Computed values

| formula | space group | system | theory | remark | DOS within ~0.4 eV of E<sub>F</sub> [states/eV per atom] |
|---|---|---|---|---|---|
| Si2CGe | P3m1 | neutral Si-on-Ge antisite (site 1 of 2), 32-atom cell | DFT-LDA | - | 0.176 |
| ZrCo2 | Fd-3m | - | DFT (PBE) | - | 1.250 |
| HfTaNbC3 | P3m1 | neutral Ta-on-Hf antisite, 24-atom cell | r²SCAN+rVV10 | - | 0.295 |
| Nb<sub>2</sub>Hf<sub>3</sub>C<sub>5</sub> | #12 | - | DFT (PBEsol) | doubtful: it relaxed to a cell whose proportions differ from the given one's by over 8% | 0.279 |
| Al<sub>2</sub>La<sub>2</sub>I | #194 | neutral V<sub>La</sub> center, 40-atom simulation cell | r2SCAN meta-GGA | - | 0.451 |
| NbTaCN | #174 | P<sub>C</sub> center, 11.1% P doping | DFT (PBEsol) | - | 0.280 |
| Ir<sub>2</sub>TiHfSi<sub>4</sub> | #6 | - | DFT (PBE) | - | 0.499 |
| PtCo<sub>3</sub>Si<sub>4</sub> | #146 | Ga<sub>Co</sub> center, site fraction 1/12 | DFT (PBE) | doubtful: the average over energy may be far from the value at the Fermi level itself, and can even change the other way | 0.381 |
| TiMo2TaS8 | Pmm2 | neutral S-on-Mo antisite (site 1 of 2), 24-atom cell | r²SCAN+D3(BJ) | - | 0.428 |
| Ti<sub>2</sub>Ni | #225 | neutral V<sub>Ni</sub> center, 24-atom simulation cell | PW91 | - | 1.705 |
| Au2CuSn3 | P-3m1 | Sb substituting for Sn (site 1 of 3), 5.56% Sb | DFT (PBE) | - | 0.366 |
| WNbSe<sub>4</sub> | #164 | Ta<sub>W</sub> center, site fraction 1/6 | DFT-LDA | - | 0.513 |
| Rh<sub>6</sub>MgP<sub>4</sub> | #187 | O<sub>P</sub> center (9-fold site), site fraction 1/12 | DFT (PBEsol) | - | 0.403 |
| BiSn<sub>2</sub>Cu<sub>3</sub> | #164 | - | LAK | - | 0.388 |
| NbTi<sub>2</sub>CN<sub>2</sub> | #38 | neutral N<sub>C</sub> center (next to 2 Nb and 4 Ti), 24-atom simulation cell | r2SCAN meta-GGA | - | 0.385 |
| VAlC<sub>2</sub> | #156 | Zn<sub>Al</sub> center (4-fold site), +2% biaxial strain in the (0001) plane (indexed on the ordered cell), 12.5% Zn doping | DFT (PBEsol) | - | 0.355 |
| ordered Hf<sub>0.6</sub>Zr<sub>0.4</sub>N | #166 | neutral V<sub>Zr</sub> center, 30-atom simulation cell | r2SCAN meta-GGA | - | 0.252 |
| HfZr4TiN6 | Cm | - | DFT (PBE) | - | 0.300 |
| ReHfS<sub>2</sub>Se<sub>2</sub> | #187 | Br<sub>S</sub> center, site fraction 1/8 | PBE+D3(BJ) | - | 0.531 |
| Nb<sub>3</sub>HfN<sub>4</sub> | #187 | neutral V<sub>Hf</sub> center, 32-atom simulation cell | DFT (PBEsol) | - | 0.249 |
| MoSi3C4 | P3m1 | neutral C vacancy (site 3 of 4), 32-atom cell | GFN1-xTB (tight binding) | - | 0.466 |
| HfZr2TiN4 | P2/m | under +1.2% of biaxial strain in the (001) plane ({0001} on the underlying hexagonal axes) | DFT (PBEsol) | - | 0.370 |
| Si<sub>3</sub>CGe<sub>2</sub> | #156 | - | DFT-LDA | - | 0.127 |
| TaMoS4 | P-6m2 | Cl substituting for S (next to 3 Mo), 25% Cl | DFT-LDA | - | 0.674 |